Computed values

We ran r2SCAN+rVV10 on a single Ce adatom on the Ag(111) surface and found that its adatom–Ag bond length (shortest) at the most stable site is 2.94 Å, its height h at the preferred adsorption site, above the top atom of the clean surface is 2.30 Å, its q_Bader at the most stable adsorption site is 1.34 e and its unsigned Hirshfeld spin moment of the adatom in its ground-state adsorption site is 1.73 μB.